At the r²SCAN level, ErAc$_2$ScO$_6$ (P2$_1$/c) (remark: 4f levels left out) shows an energy above the convex hull of 10 meV/atom, a D$_{calc}$ of 8.57 g/cm3 and a formation energy E$_f$ calculated with spin–orbit coupling (SOC) of -3.789 eV atom⁻¹.